1. K2CuAgHf2S6 in Amm2: PBEsol (remark: doubtful: the cell and its end members may not have kept one structure) energy of mixing from KCuHfS3 and KAgHfS3 in the Cmcm structure 1.898 meV/atom